Simulation summary

Crystal & Symmetry & Theory & Result \\
\hline
TiVI6 & #162 & r²SCAN+U+rVV10 shifted to the HSE06 gap & n(0) 2.61; high-frequency dielectric constant 6.82; n(589 nm) 2.91; long-wavelength Δn 0.458; Δn at 589 nm 0.646; threshold energy for direct absorption of 1 per micrometer 1.42 eV \\
Y2CoB10 & #55 & r2SCAN & density of states at the Fermi level 0.18 per eV per atom \\
orthorhombic CrB & - & r2SCAN & mean Bader basin volume V_Bader of Cr 8.7 Å3; mean Bader basin volume V_Bader of B 7.9 Å3 \\
C7H13BF3N & P21/m & r²SCAN+rVV10 & N quadrupolar coupling constant C_Q (absolute value) 2.20 MHz; highest N NQR frequency 1.67 MHz \\